crystal & symmetry & system & functional & remark & result \\
\hline
fluorite CaF$_{2}$ & - & (311) surface, 11.5 Å film & DFT-HSE06 & - & mean distance to the closest neighbouring atom 2.242 Å; film thickness measured between the outermost atomic centers 10.58 Å; shortest nearest-neighbor distance 2.106 Å \\
Ba3W2O9 & R-3c & Sc substituting for Ba, 1 in 6 & DFT-HSE06 & doubtful: the result may have an error that comes from the set-up or the analysis & average nearest-neighbor distance at the 12-coordinate dopant site 2.774 Å \\
Zn2SeTe & I-42d & (110) surface, 10.4 Å film & r²SCAN+rVV10 & - & EA 3.44 eV \\
TeO$_{2}$ & No. 43 & (010) surface, 10.6 Å film & HSEsol+SOC & doubtful: it includes the strain energy of another functional's geometry & surface energy σ 0.48 J m-2 \\